First-principles data

amorphous InGaZnO4 quenched at 270 K/ps, O atom (bonded to 1 In, 1 Ga and 1 Zn; 2.33 Å from the defect) at an O vacancy holding one H (charge +1; as H on metal; the missing O was bonded to 1 Ga and 3 Zn; nearest metals Ga at 1.8 Å, Zn at 2.1 Å, Zn at 2.3 Å, Zn at 2.8 Å and Zn at 2.9 Å) by r2SCAN (remark: not checked against measurements; a learned potential made the glass; without the cell's charged background, about 0.2 eV higher per unit of positive charge; with the core hole its sign may differ) => O 1s binding energy shift without final-state effects, relative to the O average in the defect-free film -0.31 eV, initial-state O 1s core-level shift (CLS) from the same atom's binding energy in the pristine structure 0.32 eV